DFT results

r²SCAN+rVV10 gives Cd2SnSiAs4 [I-4] (at 300 K) an a-axis lattice thermal conductivity of 6.2 W/mK, a lattice contribution to the b-axis thermal conductivity of 6.2 W/mK and a c-axis phonon thermal conductivity k_ph of 5.6 W/mK. DFT (r2SCAN) gives CaTi4(AsO4)6 [R-3, No. 148] (300 K) a lattice component of thermal conductivity (κ_l) of 1.7 W/mK, a monoisotopic lattice thermal conductivity of 1.7 W/mK, a κ_L at 100 nm grain size of 1.5 W/mK, a thermal diffusivity α (lattice only) of 0.79 mm²/s, an isochoric volumetric heat capacity of 2.14 MJ/(m³ K) and an anharmonic phonon linewidth as a percentage of phonon frequency (weighted by heat capacity) of 3.8. r²SCAN+U predicts that Sr3Cr2O6 [I4/mmm] (at 300 K) has an a-axis lattice thermal conductivity of 6.2 W/mK, a lattice contribution to the b-axis thermal conductivity of 6.2 W/mK and a c-axis phonon thermal conductivity k_ph of 3.6 W/mK. DFT (r2SCAN) gives MgB4O7 (magnesium tetraborate) [Cmcm, No. 63] (300 K) a lattice component of thermal conductivity (κ_l) of 36 W/mK, a monoisotopic lattice thermal conductivity of 37 W/mK, a κ_L at 100 nm grain size of 17 W/mK, a thermal diffusivity α (lattice only) of 13 mm²/s, an isochoric volumetric heat capacity of 2.70 MJ/(m³ K) and an anharmonic phonon linewidth as a percentage of phonon frequency (weighted by heat capacity) of 0.63. r²SCAN+rVV10 predicts that Ag2BiInS4 [Pmn2_1, No. 31] (300 K) has an a-axis lattice thermal conductivity of 0.68 W/mK, a lattice contribution to the b-axis thermal conductivity of 0.33 W/mK and a c-axis phonon thermal conductivity k_ph of 0.44 W/mK. r²SCAN+U predicts that CrVF6 [R-3, No. 148] (300 K) has an a-axis lattice thermal conductivity of 11 W/mK, a lattice contribution to the b-axis thermal conductivity of 11 W/mK and a c-axis phonon thermal conductivity k_ph of 17 W/mK. r²SCAN+U predicts that LuV2O6 [P-1, No. 2] (600 K) has an a-axis lattice thermal conductivity of 2.4 W/mK, a lattice contribution to the b-axis thermal conductivity of 2.3 W/mK and a c-axis phonon thermal conductivity k_ph of 3.2 W/mK. DFT (r2SCAN) predicts that La5InS8 [I-4] (at 300 K) has an a-axis lattice thermal conductivity of 1.1 W/mK, a lattice contribution to the b-axis thermal conductivity of 1.1 W/mK and a c-axis phonon thermal conductivity k_ph of 1.2 W/mK.